- antiperovskite Ni3CdN, (001) in-plane biaxial strain of +3%: AM05 electronic density of states near the Fermi level (within about 0.2 eV) 0.685 states/eV per atom, strain energy per atom 19.68 meV per atom, average in-plane stress (σ_xx + σ_yy)/2 (tensile > 0) 9.014 GPa
- CsCl-type LiAg in Pm-3m: DFT (PBEsol) electronic density of states near the Fermi level (within about 0.2 eV) 0.292 states/eV per atom, Hill-averaged shear modulus G_H 14.83 GPa, polycrystalline Young's modulus (Hill) 40.50 GPa, C11 54.45 GPa, C12 48.01 GPa, C44 35.47 GPa